| Formula | Space group | System | Method | Remark | Result |
|---|---|---|---|---|---|
| orthorhombic AuCl$_{3}$CsCu | Ama2 | - | r²SCAN | - | atomic volume 28.9 Å^3/atom |
| monoclinic Al$_{3}$GaO$_{6}$ | Cm | under biaxial strain of +3% in the (010) plane | GGA-PBE | - | atomic volume 10.5 Å^3/atom |
| Co3Pt2Ni3 | Pm | - | SevenNet-0 (machine-learned potential) | - | polycrystalline shear modulus in the Voigt-Reuss-Hill approximation 79.81 GPa; Hill Young's modulus E$_{H}$ 217.4 GPa |
| Mg2SiSe6S | - | sheet, -1.5% biaxial strain in its plane | r²SCAN | doubtful: the cells may differ in a second way, such as a distortion that only some of them made, so their differences needn't come from the stated change | ionization potential (IP) 6.20 eV |